Task: estimate the HISS result for the RbBi$_2$Br$_7$(1 1 0) surface in P$\bar{1}$ (12.7 Å thick film).
Answer: valence band maximum below the vacuum level 6.51 eV

Task: estimate the mBEEF result for a free-standing 2D crystal of ordered WS$_{1.5}$Te$_{0.5}$ (remark: doubtful).
Answer: valence band maximum below the vacuum level 6.19 eV